AlCuSi₂N₄ (space group No. 82) was studied in PET-OMAD-S+D3(BJ) (machine-learned potential), where its lowest zone-center optical phonon frequency (negative if imaginary) equals 153.2 cm-1.